r2SCAN-L run on Ti4Mo3Al9 (P4/mmm), Mg substituting for Ti (site 2 of 3), 1 in 8 finished: electronic DOS in a window of about ±0.4 eV centered on the Fermi energy = 0.634 states/eV per atom
PET-OMat-S (machine-learned potential) run on Bi3InS6 (Cm), Si_{Bi} (site 3 of 3), on 1 of 9 sublattice sites (remark: doubtful: it includes the strain energy of another functional's geometry) finished: energy of substitution = 0.35 eV
DFT-r2SCAN run on Sr2AgZn4Ga3 (P-4m2) finished: electronic DOS in a window of about ±0.4 eV centered on the Fermi energy = 0.386 states/eV per atom
HISS run on BaGe7P12 (R-3) finished: elastic stiffness coefficient c13 = 24.41 GPa, elastic stiffness coefficient c33 = 97.47 GPa, elastic stiffness coefficient c44 = 35.20 GPa, ν_VRH = 0.199
DFT-HSE06 run on VW (Cmmm) finished: electronic DOS in a window of about ±0.2 eV centered on the Fermi energy = 0.748 states/eV per atom, mean Fermi velocity ⟨vF⟩ = 5.882 10⁵ m/s
MS2 run on AlNbO4 (C2/c) (remark: doubtful: it includes the strain energy of another functional's geometry) finished: formation enthalpy = -2.97 eV atom⁻¹
DFT-PBEsol run on LaCoC2 (Cc), (010) surface, 13.5 Å film finished: E_vac − E_CBM = 2.97 eV
DFT-HSE06 run on MgNb17C9 (Cm) finished: electronic DOS in a window of about ±0.4 eV centered on the Fermi energy = 0.367 states/eV per atom